crystal, space group, case, theory, remark, result
FeSi-type RuSi, P213, "Ir substituting for Ru, 6.25% Ir", r²SCAN, -, a 4.710 Å; average nearest-neighbor distance at the 13-coordinate dopant site 2.709 Å; volume change per atom 0.341 %
rock-salt SnSe, "Fm-3m, #225", "point defect Zn_{Sn}, 1 of 16 replaced", r²SCAN, "doubtful: the cells may differ in a second way, such as a distortion that only some of them made, so their differences needn't come from the stated change", a 6.082 Å; average nearest-neighbor distance at the 6-coordinate dopant site 3.044 Å; volume change per atom 2.763 %
MgCdS2, P3m1, -, HSE06, -, a 4.099 Å; c-axis lattice parameter 13.23 Å
BaCa3Al8, Cm, -, r²SCAN, -, a 9.939 Å; b lattice parameter 5.728 Å; c-axis lattice parameter 9.993 Å